Relaxed structures from a DFT study of these cases:
- C on O's site with added H near the interface of amorphous HfO2 on amorphous In3GaZn2O8
- C on O's site near the interface of amorphous HfO2 on amorphous In3GaZn2O8

They can include metastable forms and reference structures, such as a clean host or a free molecule. Learned potentials proposed many of the starting structures, and made any amorphous part.

A periodic cell (CGa10Hf40In30O159Zn20, net moment 2 μB), relaxed in r2SCAN:
260
Lattice="11 0 0 0 11 0 0 0 26.6804" pbc="T T T"
O 4.34 5.745 0.328
In 1.722 9.255 0.264
O 5.067 0.009 0.513
Ga 0.834 4.087 0.744
O 3.47 8.263 0.726
O 10.503 5.395 0.909
In 9.619 1.837 0.956
Zn 5.072 1.875 1.086
O 0.4 7.787 1.125
O 7.001 5.297 1.43
Zn 6.9 7.387 1.425
O 7.413 9.659 1.481
O 8.847 7.339 1.579
In 9.609 9.386 1.795
O 0.58 2.615 1.912
O 0.697 10.215 1.901
In 1.876 0.956 1.994
O 1.938 5.053 1.983
In 4.863 9.505 1.96
In 3.658 6.505 2.115
Zn 7.219 0.416 2.293
In 8.88 5.259 2.341
O 3.571 2.159 2.416
Ga 0.729 6.457 2.404
O 9.231 0.404 2.48
O 6.424 2.269 2.523
Zn 5.932 4.114 2.469
O 9.137 3.193 2.762
O 5.384 7.607 2.76
O 3.128 10.411 2.93
Zn 3.029 3.798 3.292
O 2.112 7.339 3.293
O 4.6 5.018 3.469
O 5.785 10.703 3.544
O 10.504 5.917 3.663
In 1.535 9.249 3.7
Zn 4.25 0.858 3.828
O 10.262 9.081 3.886
Zn 7.752 2.434 3.986
In 10.998 3.382 3.979
O 0.698 1.267 4.245
O 7.884 5.609 4.24
In 9.946 0.122 4.511
In 5.775 6.575 4.666
In 9.24 7.367 4.675
O 1.862 3.936 4.79
O 7.287 8.094 4.859
O 8.009 0.685 4.955
In 6.644 9.938 5.326
O 3.508 1.343 5.485
O 9.793 3.651 5.63
O 7.053 3.088 5.698
O 3.842 6.911 5.662
O 1.857 9.301 5.752
Ga 8.084 4.646 5.865
In 1.551 1.153 6.212
In 2.625 5.26 6.213
O 4.747 9.707 6.326
O 6.319 5.516 6.376
O 10.675 0.028 6.501
Ga 3.361 8.466 6.517
O 9.899 7.928 6.555
Ga 4.264 0.409 6.901
Zn 5.502 3.586 6.888
In 7.628 1.41 6.985
Zn 0.329 9.153 6.968
O 7.459 10.333 7.214
O 5.566 1.566 7.424
O 8.831 5.304 7.449
O 3.829 4.241 7.515
O 1.022 5.543 7.45
In 10.601 3.977 7.644
O 2.739 0.294 7.899
O 0.877 2.257 7.899
Ga 9.153 7.043 7.947
O 9.103 2.317 8.072
Zn 6.366 6.06 8.193
O 2.857 8.086 8.253
In 10.341 0.564 8.536
O 6.342 4.079 8.803
O 7.548 7.536 8.763
O 0.511 9.744 8.841
Zn 1.486 6.723 8.96
In 7.033 9.643 9.11
Zn 2.173 1.91 9.323
O 10.432 7.018 9.284
Zn 5.438 1.292 9.44
In 2.649 9.776 9.524
In 4.316 4.461 9.574
O 4.988 10.357 9.608
O 7.311 1.172 9.68
In 8.041 3.36 9.723
O 9.066 10.003 9.718
O 10.083 4.247 9.766
O 4.016 2.437 9.884
O 5.293 6.415 9.863
O 2.654 5.666 10.232
Ga 10.526 8.789 10.246
O 10.501 1.151 10.488
O 2.349 0.442 10.738
O 1.353 8.038 10.703
Ga 9.817 5.898 10.776
O 1.697 2.97 11.15
In 7.021 7.019 11.06
In 3.781 7.181 11.148
In 8.578 0.535 11.223
O 8.044 5.221 11.179
O 6.656 9.061 11.2
O 9.175 7.646 11.335
In 10.666 3.007 11.508
O 3.564 9.144 11.63
Ga 5.166 10.121 11.58
O 8.594 2.647 11.671
Zn 0.804 0.367 11.855
In 3.568 1.931 11.927
O 4.024 4.099 12.091
In 2.019 4.804 12.1
O 10.805 9.695 12.071
O 5.441 0.901 12.22
O 10.885 5.234 12.172
O 5.386 6.73 12.6
In 1.346 8.354 12.785
Zn 8.131 4.054 12.906
O 8.102 10.732 13.05
O 10.841 1.519 13.13
In 9.13 8.802 13.092
O 2.571 6.599 13.209
Ga 4.951 5.064 13.342
O 2.612 1.006 13.569
C 6.402 3.809 13.641
O 5.233 9.892 13.692
O 10.71 7.514 13.874
O 1.248 3.937 13.965
Zn 5.865 8.068 13.992
O 7.719 7.717 14.066
Hf 6.363 0.491 14.21
Zn 3.388 10.379 14.329
O 9.23 4.598 14.405
Hf 10.99 5.601 14.376
Zn 9.762 0.732 14.629
Hf 1.173 2.044 14.687
O 2.226 8.798 14.678
O 5.161 1.963 15.13
O 4.272 5.322 15.077
O 8.065 0.518 15.391
Hf 3.118 7.03 15.371
O 0.456 10.954 15.374
Zn 8.292 6.736 15.561
O 10.416 2.437 15.654
O 4.884 8.011 15.675
Hf 5.736 3.925 15.848
O 1.477 5.932 15.848
O 2.443 2.372 16.243
O 5.862 10.803 16.189
O 6.918 5.479 16.348
O 9.989 5.972 16.253
O 3.104 10.719 16.287
O 7.439 2.851 16.435
Hf 9.24 3.876 16.42
Hf 1.335 9.761 16.665
Hf 4.31 1.192 16.874
O 7.632 7.965 17.045
Hf 5.805 8.967 17.202
Hf 7.767 0.952 17.323
O 2.492 7.855 17.297
O 4.598 3.44 17.383
O 10.786 8.313 17.374
O 0.126 4.128 17.589
Hf 0.627 6.437 17.66
O 9.462 10.712 17.661
Hf 2.008 3.334 17.917
O 9.231 2.107 18.25
O 8.619 4.688 18.203
O 5.926 1.3 18.334
Hf 7.073 6.048 18.332
Hf 9.028 8.836 18.337
O 5.294 7.42 18.427
O 4.477 9.94 18.522
O 7.213 10.048 18.532
O 1.274 10.698 18.47
O 3.347 1.892 18.688
O 2.17 5.204 18.723
O 0.881 2.162 19.133
Hf 10.471 0.589 19.23
O 5.97 4.834 19.316
Hf 10.036 3.702 19.43
Hf 3.586 8.173 19.361
Hf 5.229 3.019 19.466
O 10.665 5.894 19.505
O 8.329 7.214 19.491
O 1.471 7.741 19.744
O 9.999 9.507 19.999
Hf 5.895 10.725 20.046
Hf 2.487 0.69 20.101
O 6.819 2.466 20.521
Hf 1.514 5.8 20.643
O 4.508 1.061 20.74
O 9.809 1.965 20.709
O 8.696 4.524 20.724
O 3.613 6.607 20.657
O 2.707 9.725 20.735
O 5.076 9.063 20.912
O 0.622 0.203 21.01
O 0.469 4.015 21.043
O 4.266 3.714 21.141
Hf 9.283 6.366 21.138
Hf 0.689 9.092 21.196
O 7.324 10.683 21.399
O 2.286 1.944 21.725
O 0.088 6.998 21.886
Hf 7.492 3.504 22.01
Hf 0.3 2.164 22.085
O 8.023 7.628 22.098
Hf 4.385 5.516 22.217
O 6.399 5.218 22.383
O 2.25 5.652 22.537
Hf 3.898 9.147 22.591
Hf 4.141 2.166 22.656
Hf 8.198 9.543 22.673
O 1.954 8.578 22.824
O 10.213 9.415 22.801
O 4.182 0.045 23.119
O 8.844 5.368 23.082
O 6.183 2.377 23.261
O 8.9 2.618 23.284
O 4.795 7.381 23.277
O 4.027 4.07 23.625
O 0.596 0.684 23.729
O 0.434 3.264 23.819
Hf 7.252 6.599 23.805
Hf 1.344 6.88 23.829
O 7.263 8.66 24.271
O 8.61 10.93 24.261
Hf 9.722 4.215 24.548
O 3.211 1.851 24.563
Hf 7.519 1.714 24.684
Hf 10.502 10.258 24.696
O 6.127 0.198 24.922
O 10.925 5.918 24.905
O 3.738 9.208 24.862
O 5.752 5.799 25.001
O 2.797 6.314 25.054
O 0.579 8.512 25.243
Hf 4.121 0.129 25.264
Hf 1.169 1.901 25.273
O 8.042 3.518 25.496
O 8.399 6.273 25.493
Hf 3.861 4.317 25.598
Hf 4.48 7.388 25.595
Hf 7.273 9.902 26.085
O 10.839 0.573 26.207
O 10.596 3.128 26.201
O 9.281 9.156 26.221
O 2.167 3.517 26.283
Zn 6.755 4.692 26.306
O 5.293 3.146 26.352
Hf 10.024 7.119 26.356
O 2.381 0.318 26.51
O 7.923 0.971 26.645
O 6.037 8.294 26.565

A periodic cell (CGa10Hf40In30O159Zn20, charge +1, net moment 1 μB), relaxed in r2SCAN:
260
Lattice="11 0 0 0 11 0 0 0 26.6804" pbc="T T T"
O 4.305 5.762 0.322
In 1.716 9.291 0.295
O 5.086 10.997 0.505
O 3.468 8.281 0.725
Ga 0.815 4.112 0.756
O 10.468 5.4 0.867
In 9.613 1.846 0.982
Zn 5.079 1.88 1.077
O 0.406 7.786 1.125
O 6.967 5.317 1.432
Zn 6.898 7.421 1.433
O 7.407 9.662 1.482
O 8.848 7.354 1.578
In 9.616 9.395 1.824
O 0.552 2.637 1.9
O 0.703 10.216 1.925
O 1.918 5.056 2.009
In 4.844 9.52 1.992
In 1.841 0.977 2.084
In 3.659 6.5 2.132
Zn 7.234 0.396 2.35
In 8.863 5.265 2.313
O 3.558 2.181 2.377
Ga 0.736 6.482 2.422
O 9.237 0.403 2.495
Zn 5.946 4.104 2.498
O 6.384 2.243 2.553
O 9.104 3.198 2.735
O 5.38 7.612 2.755
O 3.136 10.433 2.963
Zn 3.019 3.788 3.318
O 2.126 7.348 3.305
O 4.586 5.009 3.472
O 5.801 10.685 3.56
O 10.513 5.872 3.651
Zn 4.322 0.921 3.773
In 1.563 9.257 3.759
O 10.289 9.067 3.903
Zn 7.771 2.403 3.981
In 10.967 3.43 3.951
O 0.715 1.287 4.207
O 7.882 5.586 4.217
In 9.985 0.115 4.541
In 5.791 6.555 4.65
In 9.258 7.349 4.676
O 1.854 3.829 4.85
O 7.299 8.059 4.867
O 8.037 0.661 4.961
In 6.68 9.911 5.333
O 3.569 1.428 5.42
O 9.768 3.62 5.623
O 7.052 3.043 5.682
O 3.884 6.859 5.7
Ga 8.063 4.618 5.838
O 1.896 9.168 5.812
In 1.591 1.407 6.161
In 2.645 5.221 6.207
O 6.303 5.454 6.344
O 4.762 9.711 6.31
O 10.788 0.069 6.512
Ga 3.434 8.421 6.527
O 9.893 7.953 6.556
Ga 4.279 0.434 6.801
Zn 5.482 3.523 6.8
In 7.636 1.385 6.991
Zn 0.339 9.163 6.955
O 7.515 10.302 7.212
O 5.579 1.529 7.443
O 8.798 5.308 7.429
O 0.977 5.525 7.364
O 3.819 4.134 7.485
In 10.551 3.961 7.626
O 2.748 0.43 7.8
O 0.886 2.316 7.941
Ga 9.091 7.066 7.906
O 9.108 2.285 8.098
Zn 6.446 5.985 8.153
O 3.008 8.095 8.337
In 10.395 0.55 8.533
O 6.396 4.007 8.749
O 7.505 7.536 8.746
O 0.591 9.691 8.871
Zn 1.253 6.446 8.993
In 7.072 9.658 9.111
O 10.325 7.002 9.271
In 2.69 9.994 9.332
Zn 5.416 1.198 9.446
Zn 2.148 2.032 9.399
In 4.419 4.346 9.511
O 7.295 1.031 9.647
O 4.902 10.264 9.568
In 8.08 3.343 9.717
O 9.139 9.955 9.739
O 10.139 4.238 9.773
O 5.335 6.307 9.837
O 4.045 2.387 9.957
O 2.689 5.443 10.1
Ga 10.572 8.725 10.24
In 3.603 7.331 10.257
O 10.523 1.153 10.491
O 1.309 7.635 10.668
O 2.378 0.433 10.769
Ga 9.831 5.873 10.799
In 7.007 7.006 11.048
O 8.051 5.21 11.091
O 6.615 9.024 11.142
In 8.594 0.545 11.184
O 1.705 2.908 11.219
O 9.175 7.594 11.403
Ga 5.058 9.955 11.541
In 10.645 2.998 11.569
O 3.484 8.922 11.559
O 8.552 2.66 11.685
Zn 0.803 0.321 11.836
In 3.614 1.863 11.993
In 2.102 4.765 12.036
O 0.026 9.549 12.018
O 5.4 0.695 12.141
O 10.947 5.172 12.167
O 4.127 3.985 12.302
In 1.613 8.178 12.675
Zn 7.894 4.242 12.812
O 5.856 6.53 12.824
O 8.241 10.65 12.991
O 10.855 1.453 13.136
In 9.372 8.754 13.117
O 2.867 6.389 13.313
Ga 4.613 5.346 13.393
O 5.195 9.726 13.632
O 2.686 0.99 13.674
O 10.918 7.395 13.82
O 6.522 2.196 13.854
C 6.503 3.45 13.953
O 1.308 3.883 13.954
Zn 5.993 7.99 14.042
Hf 6.557 0.198 14.051
O 9.16 4.706 14.335
Zn 3.418 10.295 14.33
Hf 0.026 5.49 14.36
O 7.881 8.194 14.369
Zn 9.736 0.783 14.64
O 2.262 8.688 14.636
Hf 1.177 2.007 14.69
O 4.38 5.33 15.249
O 8.101 0.363 15.432
O 0.405 10.955 15.401
Zn 8.428 6.821 15.49
Hf 3.108 7.04 15.497
O 10.34 2.544 15.576
O 4.921 7.972 15.707
O 4.717 2.364 15.932
O 1.509 5.834 15.9
Hf 5.717 4.013 16.093
O 7.184 5.481 16.228
O 5.807 10.829 16.151
O 10.024 5.971 16.255
O 3.037 10.544 16.259
O 2.188 2.227 16.416
O 7.434 2.807 16.449
Hf 9.137 3.947 16.379
Hf 1.226 9.759 16.705
Hf 4.181 0.925 17.067
O 7.581 7.876 17.13
Hf 5.796 8.967 17.196
Hf 7.74 0.941 17.307
O 2.441 7.847 17.343
O 10.734 8.297 17.403
O 10.961 4.111 17.659
Hf 0.581 6.415 17.655
O 9.441 10.679 17.715
Hf 1.785 3.315 17.97
O 5.612 4.468 18.219
Hf 7.032 6.067 18.198
O 9.186 2.056 18.318
O 8.495 4.668 18.253
O 5.923 1.292 18.415
Hf 8.988 8.814 18.389
O 5.271 7.421 18.452
O 4.437 9.995 18.483
O 7.174 10.021 18.532
O 1.261 10.725 18.484
O 3.412 2.107 18.7
O 2.097 5.194 18.722
O 0.861 2.111 19.227
Hf 10.409 0.57 19.297
Hf 3.55 8.195 19.411
Hf 9.893 3.693 19.482
O 10.613 5.957 19.509
O 8.221 7.178 19.505
Hf 5.248 2.968 19.567
O 1.478 7.781 19.808
Hf 2.459 0.766 20.126
O 9.959 9.491 20.05
Hf 5.881 10.695 20.059
O 6.884 2.739 20.532
Hf 1.463 5.816 20.649
O 3.611 6.593 20.64
O 4.536 1.118 20.733
O 2.704 9.801 20.747
O 9.77 1.964 20.764
O 8.641 4.601 20.755
O 5.037 9.064 20.9
O 0.621 0.226 21.043
O 0.404 4.038 21.028
O 4.338 3.815 21.143
Hf 9.248 6.429 21.148
Hf 0.685 9.122 21.242
O 7.321 10.746 21.376
O 2.289 2.01 21.725
O 0.063 7.033 21.906
Hf 0.276 2.2 22.126
O 8.026 7.697 22.121
Hf 7.498 3.654 22.157
Hf 4.33 5.604 22.298
O 6.356 5.345 22.356
O 2.203 5.685 22.53
Hf 3.879 9.209 22.629
Hf 4.142 2.218 22.695
Hf 8.207 9.616 22.68
O 1.953 8.616 22.835
O 10.216 9.452 22.822
O 4.181 0.106 23.119
O 8.768 5.372 23.105
O 6.182 2.441 23.262
O 8.925 2.663 23.321
O 4.785 7.452 23.28
O 3.994 4.1 23.629
O 0.588 0.727 23.746
O 0.449 3.311 23.828
Hf 7.219 6.688 23.837
Hf 1.311 6.92 23.848
O 7.248 8.745 24.256
O 8.619 10.991 24.254
O 3.217 1.897 24.577
Hf 9.734 4.237 24.586
Hf 7.517 1.746 24.719
Hf 10.494 10.288 24.731
O 6.122 0.249 24.918
O 10.891 5.959 24.894
O 3.736 9.252 24.858
O 5.714 5.826 24.982
O 2.789 6.34 25.018
Hf 4.115 0.167 25.29
Hf 1.169 1.917 25.307
O 0.577 8.541 25.252
O 8.015 3.576 25.49
O 8.363 6.357 25.496
Hf 3.846 4.327 25.613
Hf 4.45 7.423 25.628
Hf 7.251 9.939 26.105
O 10.843 0.583 26.234
O 10.575 3.123 26.19
O 9.266 9.193 26.22
O 5.286 3.151 26.334
O 2.141 3.559 26.283
Zn 6.724 4.734 26.309
Hf 10.005 7.157 26.369
O 2.381 0.352 26.509
O 6.052 8.29 26.529
O 7.919 1.002 26.645

A periodic cell (CGa10Hf40In30O159Zn20, charge +1, net moment 3 μB), relaxed in r2SCAN:
260
Lattice="11 0 0 0 11 0 0 0 26.6804" pbc="T T T"
O 4.343 5.731 0.337
In 1.726 9.252 0.279
O 5.068 10.996 0.529
O 3.474 8.253 0.742
Ga 0.843 4.076 0.75
O 10.516 5.389 0.916
In 9.63 1.825 0.956
Zn 5.061 1.87 1.073
O 0.407 7.779 1.137
O 6.991 5.295 1.439
Zn 6.91 7.393 1.438
O 7.43 9.636 1.487
O 8.86 7.332 1.604
In 9.631 9.381 1.806
O 0.577 2.611 1.919
O 0.719 10.196 1.936
In 1.872 0.946 2.025
O 1.939 5.031 2.012
In 4.859 9.496 1.975
In 3.66 6.49 2.118
Zn 7.225 0.406 2.259
In 8.879 5.254 2.329
O 3.564 2.159 2.409
Ga 0.735 6.448 2.412
O 9.242 0.397 2.487
O 6.4 2.254 2.524
Zn 5.92 4.106 2.47
O 9.13 3.19 2.758
O 5.385 7.598 2.777
O 3.14 10.405 2.974
Zn 3.019 3.782 3.316
O 2.123 7.314 3.317
O 4.59 5.007 3.489
O 5.808 10.692 3.549
O 10.518 5.883 3.673
Zn 4.293 0.879 3.8
In 1.572 9.226 3.756
O 10.292 9.076 3.908
Zn 7.751 2.4 3.954
In 10.979 3.413 3.964
O 0.703 1.29 4.24
O 7.894 5.621 4.228
In 9.976 0.121 4.519
In 5.776 6.568 4.665
In 9.249 7.364 4.667
O 1.856 3.861 4.846
O 7.289 8.075 4.914
O 8.034 0.671 4.95
In 6.657 9.934 5.332
O 3.536 1.387 5.448
O 9.79 3.655 5.643
O 7.056 3.075 5.658
Ga 8.082 4.638 5.833
O 3.872 6.887 5.751
O 1.886 9.182 5.826
In 1.565 1.347 6.19
In 2.623 5.242 6.217
O 6.306 5.465 6.346
O 4.757 9.715 6.363
O 10.73 0.088 6.519
O 9.895 7.98 6.542
Ga 3.411 8.439 6.604
Zn 5.491 3.569 6.836
Ga 4.265 0.439 6.855
In 7.645 1.431 6.946
Zn 0.319 9.207 6.966
O 7.481 10.36 7.216
O 5.583 1.565 7.419
O 8.8 5.355 7.42
O 1.004 5.57 7.432
O 3.808 4.172 7.497
In 10.552 4.019 7.658
O 2.727 0.399 7.84
O 0.856 2.335 7.924
Ga 9.12 7.104 7.913
O 9.082 2.324 8.089
Zn 6.455 6.029 8.143
O 2.989 8.104 8.426
In 10.347 0.593 8.557
O 7.53 7.585 8.747
O 6.365 4.049 8.781
O 0.544 9.754 8.872
Zn 1.386 6.688 8.966
In 7.042 9.708 9.107
O 10.381 7.039 9.26
Zn 5.428 1.315 9.421
Zn 2.131 2.061 9.359
In 2.655 9.978 9.44
In 4.359 4.441 9.532
O 4.929 10.396 9.607
O 7.292 1.167 9.74
O 9.089 10.033 9.729
In 8.031 3.33 9.751
O 10.04 4.26 9.789
O 5.338 6.389 9.759
O 4.009 2.448 9.909
O 2.682 5.629 10.159
Ga 10.529 8.793 10.263
O 10.445 1.22 10.515
In 3.723 7.39 10.567
O 2.293 0.532 10.736
O 1.294 7.866 10.726
Ga 9.801 5.933 10.763
In 6.992 7.083 11.032
O 6.606 9.11 11.147
O 1.67 3.03 11.157
O 8.002 5.277 11.159
In 8.567 0.548 11.27
O 9.156 7.673 11.332
In 10.643 3.042 11.593
O 3.482 9.149 11.57
Ga 5.108 10.133 11.588
O 8.518 2.708 11.775
Zn 0.77 0.379 11.87
In 3.546 1.946 11.949
O 4.024 4.094 12.102
In 2.019 4.875 12.052
O 10.85 9.673 12.057
O 5.415 0.905 12.246
O 10.844 5.246 12.172
O 5.296 6.827 12.481
In 1.405 8.326 12.77
Zn 8.223 4.295 12.861
In 9.159 8.786 13.118
O 8.08 10.684 13.057
O 10.803 1.505 13.15
Ga 4.894 5.211 13.219
O 2.329 6.479 13.421
C 6.409 3.859 13.521
O 2.589 0.996 13.568
O 5.183 9.861 13.654
O 1.212 3.905 13.923
O 10.724 7.547 13.907
O 7.699 7.668 14.016
Zn 5.843 8.05 13.962
Hf 6.348 0.431 14.216
O 9.219 4.677 14.408
Hf 0.082 5.641 14.399
Zn 3.367 10.38 14.355
Zn 9.758 0.728 14.688
Hf 1.166 2.046 14.696
O 2.251 8.778 14.69
O 4.375 5.307 14.986
O 5.2 1.977 15.098
O 8.05 0.473 15.405
Hf 3.106 7.012 15.397
O 0.455 10.953 15.384
Zn 8.313 6.735 15.542
O 10.406 2.451 15.658
O 4.891 7.974 15.664
Hf 5.758 3.912 15.852
O 1.532 5.839 15.942
O 5.804 10.772 16.149
O 2.458 2.405 16.229
O 6.949 5.461 16.341
O 10.034 5.982 16.253
O 3.082 10.742 16.298
O 7.467 2.845 16.374
Hf 9.25 3.908 16.425
Hf 1.326 9.755 16.685
Hf 4.308 1.205 16.859
O 7.638 7.955 17.031
Hf 5.801 8.948 17.193
Hf 7.782 0.954 17.334
O 2.483 7.856 17.295
O 4.643 3.451 17.369
O 10.787 8.311 17.385
O 0.107 4.114 17.613
Hf 0.638 6.443 17.705
O 9.471 10.709 17.666
Hf 1.983 3.335 17.922
O 8.618 4.681 18.207
O 5.93 1.301 18.307
O 9.215 2.1 18.268
Hf 7.076 6.045 18.334
Hf 9.024 8.832 18.338
O 5.295 7.404 18.417
O 4.482 9.922 18.515
O 7.209 10.048 18.505
O 1.273 10.69 18.479
O 3.352 1.9 18.671
O 2.175 5.18 18.752
O 0.88 2.146 19.139
Hf 10.467 0.577 19.25
O 5.978 4.828 19.32
Hf 3.596 8.164 19.381
Hf 5.237 3.013 19.474
Hf 10.029 3.692 19.45
O 10.665 5.882 19.52
O 8.33 7.209 19.491
O 1.475 7.722 19.739
O 10.001 9.499 20.001
Hf 5.891 10.708 20.038
Hf 2.49 0.686 20.094
O 6.823 2.452 20.52
O 4.511 1.048 20.728
O 9.811 1.954 20.724
O 8.688 4.521 20.731
Hf 1.516 5.785 20.666
O 3.617 6.596 20.671
O 2.707 9.717 20.733
O 5.072 9.047 20.905
O 0.628 0.193 21.016
O 4.279 3.703 21.149
O 0.468 4.002 21.053
Hf 9.281 6.361 21.151
Hf 0.692 9.082 21.201
O 7.326 10.658 21.384
O 2.293 1.934 21.722
O 0.092 6.99 21.892
Hf 7.493 3.49 22.018
Hf 0.309 2.15 22.098
O 8.022 7.623 22.105
Hf 4.392 5.506 22.231
O 6.405 5.206 22.394
O 2.255 5.641 22.553
Hf 3.9 9.136 22.598
Hf 4.145 2.152 22.663
Hf 8.199 9.539 22.679
O 1.957 8.57 22.826
O 10.215 9.408 22.803
O 4.193 0.033 23.121
O 8.851 5.364 23.092
O 6.187 2.361 23.265
O 8.898 2.612 23.295
O 4.8 7.374 23.282
O 4.03 4.055 23.63
O 0.602 0.673 23.738
O 0.441 3.251 23.827
Hf 7.258 6.59 23.816
Hf 1.35 6.875 23.844
O 7.269 8.652 24.279
O 8.612 10.924 24.271
O 3.214 1.835 24.567
Hf 9.73 4.201 24.554
Hf 7.516 1.708 24.7
Hf 10.507 10.247 24.703
O 6.13 0.187 24.937
O 10.928 5.91 24.911
O 3.74 9.196 24.868
O 5.754 5.791 25.006
O 2.802 6.304 25.065
Hf 4.124 0.115 25.273
Hf 1.179 1.887 25.284
O 0.586 8.502 25.253
O 8.053 3.508 25.513
O 8.4 6.269 25.509
Hf 3.867 4.306 25.602
Hf 4.484 7.379 25.604
Hf 7.281 9.885 26.09
O 10.847 0.557 26.219
O 10.605 3.117 26.206
O 9.29 9.144 26.229
O 5.306 3.132 26.342
O 2.176 3.507 26.292
Zn 6.764 4.69 26.312
Hf 10.033 7.111 26.362
O 2.388 0.309 26.525
O 6.04 8.284 26.573
O 7.921 0.958 26.666
